Computed values

Within DFT-PBEsol, epsilon-FeSi (at 12 GPa) is found to have a lowest Γ-point phonon frequency excluding acoustic modes (imaginary reported as negative) of 223.8 cm-1. Within PET-OMat-S+D3(BJ) (machine-learned potential), NaGaSe2 [Ibam] is found to have a lowest Γ-point phonon frequency excluding acoustic modes (imaginary reported as negative) of 77.69 cm-1. tetragonal V3Mo4 [I4/mmm] was studied in PET-OMAD-S (machine-learned potential), where its lowest Γ-point phonon frequency excluding acoustic modes (imaginary reported as negative) equals 74.25 cm-1. Within rVV10, monoclinic C2H6Cd [P21/c] (at 4 GPa) is found to have a lowest Γ-point phonon frequency excluding acoustic modes (imaginary reported as negative) of 38.15 cm-1. cubic MoFe4Au [F-43m] was studied in EAM (force field), where its lowest Γ-point phonon frequency excluding acoustic modes (imaginary reported as negative) equals 108.4 cm-1. trigonal BiMn2F9 [P-3m1] was studied in PET-OMat-S (machine-learned potential), where its lowest Γ-point phonon frequency excluding acoustic modes (imaginary reported as negative) equals -526.5 cm-1. Within PET-OMat-S (machine-learned potential), tetragonal Ir4Ni5 [I4/mmm] is found to have a lowest Γ-point phonon frequency excluding acoustic modes (imaginary reported as negative) of -107.9 cm-1. HgWO4 [Cmcm] was studied in DFT-PBEsol, where its lowest Γ-point phonon frequency excluding acoustic modes (imaginary reported as negative) equals -144.8 cm-1, its average high-frequency dielectric constant equals 9.200 and its orientationally averaged refractive index in the long-wavelength limit equals 3.033. Within MACE-MPA-0 (machine-learned potential), tetragonal MgSn4S5 [I4/m] is found to have a lowest Γ-point phonon frequency excluding acoustic modes (imaginary reported as negative) of -70.57 cm-1. Within PET-MAD-S 1.6 (machine-learned potential), tetragonal LaAg2Pb2 [I4/mmm] is found to have a lowest Γ-point phonon frequency excluding acoustic modes (imaginary reported as negative) of -26.25 cm-1. Within DFT-PBEsol, Cs3CuGe4 [Pmmn] is found to have a lowest Γ-point phonon frequency excluding acoustic modes (imaginary reported as negative) of 19.62 cm-1. hexagonal CrMoC2 [P-6m2] was studied in DFT-PBEsol, where its lowest Γ-point phonon frequency excluding acoustic modes (imaginary reported as negative) equals 272.3 cm-1. cubic TiCu3 [Pm-3m] was studied in DFT-HSE06 (remark: doubtful), where its lowest Γ-point phonon frequency excluding acoustic modes (imaginary reported as negative) equals 111.8 cm-1. NbPtCu4 [F-43m] was studied in PET-MAD-S 1.6 (machine-learned potential), where its lowest Γ-point phonon frequency excluding acoustic modes (imaginary reported as negative) equals 91.26 cm-1. YZnGa2 [P4/nmm] was studied in PET-OMAD-S (machine-learned potential), where its lowest Γ-point phonon frequency excluding acoustic modes (imaginary reported as negative) equals 48.27 cm-1. orthorhombic TaV3Pd4 [Pmm2] was studied in PET-OMat-S (machine-learned potential), where its lowest Γ-point phonon frequency excluding acoustic modes (imaginary reported as negative) equals 70.23 cm-1. Within SevenNet-l3i5 (machine-learned potential), tetragonal V5MoC4 [P4/m] is found to have a lowest Γ-point phonon frequency excluding acoustic modes (imaginary reported as negative) of 56.63 cm-1. Within rigid-ion Morse (force field), tetragonal Ba4CaO5 [I4/m] is found to have a lowest Γ-point phonon frequency excluding acoustic modes (imaginary reported as negative) of -83.34 cm-1. Within DFT-PBEsol, tetragonal Cu4RuAl5 [P4/mmm] is found to have a lowest Γ-point phonon frequency excluding acoustic modes (imaginary reported as negative) of 81.04 cm-1. trigonal SrMgZn2In2 [P-3m1] was studied in PET-OMat-S (machine-learned potential), where its lowest Γ-point phonon frequency excluding acoustic modes (imaginary reported as negative) equals 22.02 cm-1. Within DFT-r2SCAN, tetragonal TiAu2Al [P4/mmm] is found to have a lowest Γ-point phonon frequency excluding acoustic modes (imaginary reported as negative) of 61.26 cm-1. Within DFT-PBEsol, Mg2La2Sb2As [I4/mmm] is found to have a lowest Γ-point phonon frequency excluding acoustic modes (imaginary reported as negative) of -94.53 cm-1. Within MACE-MPA-0+D3(BJ) (machine-learned potential), Cu2In2S3Te [C2] is found to have a lowest Γ-point phonon frequency excluding acoustic modes (imaginary reported as negative) of 60.79 cm-1. La2Pd4Ga3Si [P-4m2] was studied in SevenNet-0 (machine-learned potential), where its lowest Γ-point phonon frequency excluding acoustic modes (imaginary reported as negative) equals 21.26 cm-1.